Fe₃O₅ (space group C2/c, #15) by r²SCAN+U → largest local moment 3.88 Bohr magnetons, μ_0M_s 0.57 T, absolute spin polarisation at the Fermi level 100 %, energy gain of the FM state over the most stable alternative spin configuration -143 meV per magnetic atom
Ni₆Mg₄Ge₂AsO₁₆ (space group C2/m, #12) by DFT-r2SCAN (remark: the magnetic order is undecided) → largest local moment 1.54 Bohr magnetons, μ_0M_s 0.00 T, absolute spin polarisation at the Fermi level 0.00 %, energy gain of the FM state over the most stable alternative spin configuration -43 meV per magnetic atom
SnMn₂S₄ (space group Cmmm, #65) by DFT-r2SCAN → largest local moment 4.33 Bohr magnetons, μ_0M_s 0.00 T, energy gain of the FM state over the most stable alternative spin configuration -94 meV per magnetic atom
1T-LiTiS2 (space group P-3m1) by DFT-r2SCAN (remark: the magnetic order is undecided) → largest local moment 0.67 Bohr magnetons, μ_0M_s 0.16 T, absolute spin polarisation at the Fermi level 37 %, energy gain of the FM state over the most stable alternative spin configuration 2 meV per magnetic atom
Ti₂Sr₂O₅ (space group P4/mmm, #123) by r²SCAN+U (remark: the magnetic order is undecided) → largest local moment 0.26 Bohr magnetons, μ_0M_s 0.04 T, absolute spin polarisation at the Fermi level 60 %, energy gain of the FM state over the most stable alternative spin configuration 2 meV per magnetic atom
full-Heusler SnMnCo₂ by DFT-r2SCAN → largest local moment 3.40 Bohr magnetons, μ_0M_s 1.15 T, absolute spin polarisation at the Fermi level 29 %, energy gain of the FM state over the most stable alternative spin configuration 103 meV per magnetic atom [expt.: ordered moment 3.6 μB (L2_1, for Mn); SnMnCo2 (Fm-3m): saturation magnetisation 0.993 T (298 K, effective magnetisation, includes small anisotropy contribution; 100 nm film, ferromagnetic resonance)]
Mo₃MnMgO₈ (space group P6₃mc, #186) by DFT-HSE06 (remark: the magnetic order is undecided) → largest local moment 4.17 Bohr magnetons, μ_0M_s 0.00 T, energy gain of the FM state over the most stable alternative spin configuration -0.4 meV per magnetic atom
ZrScSe₂ (space group P-6m2, #187) by DFT-PBEsol → largest local moment 0.29 Bohr magnetons, μ_0M_s 0.00 T, absolute spin polarisation at the Fermi level 0.00 %, energy gain of the FM state over the most stable alternative spin configuration -5 meV per magnetic atom